LDA gives rhombohedral CoKS₂ (No. 160) a calculated smallest valence-to-conduction band gap at the same k-point of 0.796 eV. LDA predicts that BaZnTiSe4 (P4/nbm) has a calculated smallest valence-to-conduction band gap at the same k-point of 1.803 eV. HSE06 predicts that CdSiF6 (R-3) (+1% biaxial strain in the (10-10) plane) has a calculated smallest valence-to-conduction band gap at the same k-point of 7.561 eV, an elastic strain energy of 0.512 meV/atom and an avg. in-plane stress (+ = tension) of 0.615 GPa. PBEsol predicts that tetragonal AlB₄N₅ (No. 119) (under an applied pressure of 7.5 GPa) has a calculated smallest valence-to-conduction band gap at the same k-point of 3.555 eV. HSE06 predicts that monoclinic Cu₃NaO₂ (No. 3) has a calculated smallest valence-to-conduction band gap at the same k-point of 2.388 eV. HSE06 predicts that monoclinic B₈P₃As₄Sb (No. 6) has a calculated smallest valence-to-conduction band gap at the same k-point of 1.553 eV. r2SCAN gives trigonal SnCd₅S₄Te₂ (No. 156) a calculated smallest valence-to-conduction band gap at the same k-point of 0.524 eV. GW (G₀W₀@HSE06) gives orthorhombic TlKS₃ (No. 36) a calculated smallest valence-to-conduction band gap at the same k-point of 2.316 eV. rev-vdW-DF2 gives rhombohedral ZrS₂ (No. 166) ((0001) plane strained biaxially by +1%) a calculated smallest valence-to-conduction band gap at the same k-point of 1.413 eV. evGW@r2SCAN predicts that SiTe (Cmc21) (-3% biaxial strain in the (010) plane, other dimensions held) has a calculated smallest valence-to-conduction band gap at the same k-point of 1.122 eV. TPSSh gives cubic Sr₃GeO₅ (No. 215) (under an applied pressure of 5 GPa) a calculated smallest valence-to-conduction band gap at the same k-point of 3.595 eV. mTASK predicts that orthorhombic BiAgOTe (No. 67) (under an applied pressure of 1.5 GPa) has a calculated smallest valence-to-conduction band gap at the same k-point of 1.401 eV.